When NiNaTlF4 (#107) is calculated with DFT (PBEsol), the a-axis length is 3.980 Å, the c-axis lattice parameter is 12.82 Å, the ρ is 5.920 g/cc and the average nearest-neighbor distance ⟨dNN⟩ is 2.136 Å.
We ran DFT (r2SCAN) on WTiO5 (#25) (ε_[010] = +0.8%, uniaxial) and found that its a-axis length is 3.808 Å, its lattice parameter b is 12.77 Å, its c-axis lattice parameter is 3.805 Å, its ρ is 5.596 g/cc, its average nearest-neighbor distance ⟨dNN⟩ is 1.819 Å and its d_min(Ti–first shell) is 1.743 Å.